First-principles data

monoclinic HfO2 [P21/c], C on O's site next to C on O's site, charge -2, on the O site with 4 Hf at 2.14 to 2.25 Å and the O site with 3 Hf at 2.04 to 2.14 Å | r2SCAN meta-GGA (remark: such values missed their lab check, which had only other elements; the frozen core may make Hf's shifts 10 to 20% too large) | initial-state Hf 4f core-level binding-energy shift relative to the perfect crystal (single atom 2.0 Å from the defect center, lower value of the 2 inequivalent sites at that distance) -1.62 eV | initial-state chemical shift of the hafnium 4f binding energy, referenced to the perfect lattice, for the atom with the higher value of 2 distinct kinds lying 2.0 Å from the centre of the defect -1.32 eV | initial-state shift in Hf 4f core-electron binding energy (ΔCEBE) from its perfect-crystal value, for a single atom 2.4 Å from the defect center -0.64 eV | initial-state shift in Hf 4f core-electron binding energy (ΔCEBE) from its perfect-crystal value, for a single atom 2.8 Å from the defect center -0.75 eV | initial-state shift in Hf 4f core-electron binding energy (ΔCEBE) from its perfect-crystal value, for a single atom 2.9 Å from the defect center -0.45 eV